crystal	symmetry	method	remark	conduction-band effective mass [m_e]
SrCaSn2Te3S	Pm, #6	r2SCAN	doubtful	0.31